hexagonal iron aluminum silicide (Fe₃Al₉Si) (P6₃/mmc); DFT-r2SCAN; worst-axis resistivity scaling figure of merit ρ0 × λ: 27.4 ×10⁻¹⁶ Ω m²
monoclinic Ni₆Rh₂Pt intermetallic (C2/m); DFT-r2SCAN; worst-axis resistivity scaling figure of merit ρ0 × λ: 8.36 ×10⁻¹⁶ Ω m²; spin polarisation of the current: 26 %
rhombohedral Ca₃Pd₈Ag intermetallic (R3m); DFT-r2SCAN; worst-axis resistivity scaling figure of merit ρ0 × λ: 19.0 ×10⁻¹⁶ Ω m²
Ni5Al (C2/m); DFT-r2SCAN; worst-axis resistivity scaling figure of merit ρ0 × λ: 9.67 ×10⁻¹⁶ Ω m²; spin polarisation of the current: 53 %
monoclinic tantalum vanadium phosphide (Ta₂V₃P₂) (C2/m); DFT-r2SCAN; worst-axis resistivity scaling figure of merit ρ0 × λ: 15.4 ×10⁻¹⁶ Ω m²
tetragonal Zr₅TaFe₄ intermetallic (P4/mmm); DFT-r2SCAN; worst-axis resistivity scaling figure of merit ρ0 × λ: 59.4 ×10⁻¹⁶ Ω m²
orthorhombic ordered Nb₃In₀.₂₅Al₀.₇₅ (Pmmm); DFT-r2SCAN; worst-axis resistivity scaling figure of merit ρ0 × λ: 12.8 ×10⁻¹⁶ Ω m²
Y2PtAs2 (P63mc); DFT-r2SCAN; worst-axis resistivity scaling figure of merit ρ0 × λ: 70.8 ×10⁻¹⁶ Ω m²